Calculated properties

Calculations on a neutral Sb vacancy (site 3 of 7) in InGa6Sb7 (space group P1) (28-atom cell, from the pure elements) with hybrid DFT (HSE06) (remark: doubtful: it includes the strain energy of another functional's geometry) yield a defect formation energy of 3.25 eV.
With hybrid DFT (HSE06), we obtain for the (010) surface of InGa3N2As2 (space group Cm) (5.4 Å film) a computed smallest direct gap of 1.322 eV.
Calculations on Pt$_2$NiAg (space group P4/mmm) with DFT (r2SCAN) yield a net moment of 0.40 μB/atom.
With r2SCAN-L, we obtain for IrAu$_8$ (space group I4/mmm) a density of states within about 0.4 eV of the Fermi level of 0.547 states/eV per atom.